{"compound": "K2HOBr", "space_group": "P21/m", "method": "LDA", "remark": "doubtful: it includes the strain energy of another functional's geometry", "energy of formation [eV/atom]": -1.75}
{"compound": "KNaPdSe2", "space_group": "Cmc21, #36", "method": "HSE06", "remark": "doubtful: it includes the strain energy of another functional's geometry", "energy of formation [eV/atom]": -1.00}
{"compound": "Ba3W2O9", "space_group": "R-3c, #167", "method": "OFR2", "remark": "doubtful: it includes the strain energy of another functional's geometry", "energy of formation [eV/atom]": -2.77}
{"compound": "Sr4Mg5La", "space_group": "P4/mmm, #123", "method": "WC", "remark": "doubtful: it includes the strain energy of another functional's geometry", "energy of formation [eV/atom]": -0.09}
{"compound": "YZr3C2S2", "space_group": "P3m1", "method": "r²SCAN", "energy of formation [eV/atom]": -1.56}
{"compound": "ordered Mg0.5Zn0.5Se", "space_group": "Cmmm, #65", "method": "r²SCAN", "energy of formation [eV/atom]": -1.10}
{"compound": "WMo2Se4Te2", "space_group": "Cm, #8", "system": "two-dimensional crystal, layer count 1", "method": "r2SCAN+D3(BJ)", "energy of formation [eV/atom]": -0.44}
{"compound": "La6InGe2", "space_group": "P-62m", "method": "PET-OMAD-S (machine-learned potential)", "energy of formation [eV/atom]": -0.58}
{"compound": "FeNi5Pt8In2", "space_group": "Fmmm", "method": "HSE06", "remark": "doubtful: it includes the strain energy of another functional's geometry", "energy of formation [eV/atom]": -0.47}
{"compound": "MgCd2S3", "space_group": "P-3m1, #164", "method": "PET-MAD-S 1.6+D3(BJ) (machine-learned potential)", "energy of formation [eV/atom]": -1.13}
{"compound": "ordered V3Te1.5Se0.5", "space_group": "Amm2, #38", "method": "rev-vdW-DF2", "remark": "doubtful: it relaxed to a cell whose proportions differ from the given one's by over 8%", "energy of formation [eV/atom]": -0.28}
{"compound": "trigonal Li2ZrF6", "method": "r2SCAN+rVV10", "energy of formation [eV/atom]": -3.73}
{"compound": "HfZr6N7", "space_group": "I4/mmm, #139", "method": "optB88-vdW", "remark": "doubtful: it includes the strain energy of another functional's geometry", "energy of formation [eV/atom]": -1.98}
{"compound": "La4HF3Cl8", "space_group": "Imm2, #44", "method": "SevenNet-0+D3(BJ) (machine-learned potential)", "energy of formation [eV/atom]": -2.85}
{"compound": "BaIr", "space_group": "P63/mmc", "method": "PBEsol", "energy of formation [eV/atom]": -0.17}
{"compound": "Ti2TaNbO8", "space_group": "Immm", "method": "r²SCAN", "energy of formation [eV/atom]": -3.09}
{"compound": "ordered Zn0.5Cd0.25Hg0.25Te0.75Se0.25", "space_group": "Cm, #8", "method": "PBEsol+D3", "remark": "doubtful: it includes the strain energy of another functional's geometry", "energy of formation [eV/atom]": -0.23}
{"compound": "Pt4Zn3Au", "space_group": "Fmm2, #42", "method": "PBEsol", "energy of formation [eV/atom]": -0.31}
{"compound": "CaThBr6", "space_group": "Pmma, #51", "method": "LDA", "remark": "doubtful: it includes the strain energy of another functional's geometry", "energy of formation [eV/atom]": -2.16}
{"compound": "CaScAuTe3", "space_group": "P21/m, #11", "method": "HSE06", "remark": "doubtful: it includes the strain energy of another functional's geometry", "energy of formation [eV/atom]": -1.21}
{"compound": "Ca3WN3", "space_group": "P63/m, #176", "method": "N12", "remark": "doubtful: it includes the strain energy of another functional's geometry", "energy of formation [eV/atom]": -0.68}
{"compound": "CoNiSi2", "space_group": "P21, #4", "method": "MACE-MPA-0 (machine-learned potential)", "energy of formation [eV/atom]": -0.54}
{"compound": "Mg3YZn3", "space_group": "P63/m, #176", "method": "r2SCAN+D3(BJ)-ATM", "energy of formation [eV/atom]": -0.18}
{"compound": "BiSbSe2Te", "space_group": "R3m", "method": "LDA", "energy of formation [eV/atom]": -0.26}